How well do first-principles methods describe ZnAl2O4 spinel (Fd-3m)?

Shear modulus: calculated: DFT-r2SCAN 110 GPa; SevenNet-0 (machine-learned potential) 89.61 GPa; CHGNet 0.3.0 (machine-learned potential) 68.64 GPa; BLYP 102 GPa; MS2 107 GPa; PBE0 111 GPa; DFT-HSE06 111 GPa; PET-OMat-S (machine-learned potential) 105 GPa; r2SCAN0 116 GPa; vdW-DF3-opt2 104 GPa; DFT (LDA) 111 GPa; DFT-PBEsol 103.7 GPa; revTPSS 99.4 GPa; DFT-PBE 99.44 GPa | lab: 95.1 GPa (gahnite, Voigt-Reuss-Hill average, Brillouin scattering)
Density: calculated: DFT-HSE06 4.62 g/cm³; DFT (LDA) 4.712 g/cm³; PBE0 4.62 g/cm³; DFT-PBEsol 4.587 g/cm³; r2SCAN0 4.7 g/cm³; DFT-PBE 4.454 g/cm³; r2SCAN+U 4.62 g/cm³; HSEsol 4.71 g/cm³; DFT-r2SCAN 4.62 g/cm³; r2SCANh 4.65 g/cm³; r2SCAN+rVV10 4.65 g/cm³ | lab: 4.6 g/cm³ (gahnite, single crystal); 4.62 g/cm³ (gahnite, 298 K, specific gravity); 4.55 g/cm³ (gahnite)
Thermal expansion at 300 K: calculated: first-order quasi-harmonic phonons in HSE06 (with r2SCAN's k-mesh correction) 5.8 10⁻⁶/K; r2SCAN, quasi-harmonic to first order 5.7 10⁻⁶/K; fully quasi-harmonic phonons in HSE06 (with r2SCAN's k-mesh correction) 5.9 10⁻⁶/K; DFT-r2SCAN 5.7 10⁻⁶/K; a learned potential, quasi-harmonic to first order, on a structure that the potential relaxed and DFT didn't 5.3 10⁻⁶/K | lab: 8.7 10⁻⁶/K (spinel, listed for 800 °C)